DFT results

formula  symmetry  method  maximum atomic magnetic moment μ_max [μ_B]  saturation magnetic polarisation J_s [T]  modulus of the electron spin polarization P(E_F) [%]  min(E_non-FM) − E_FM [meV per magnetic atom]
TiScGe  I4/mmm  PBE  0.41  0.00  0.0  -6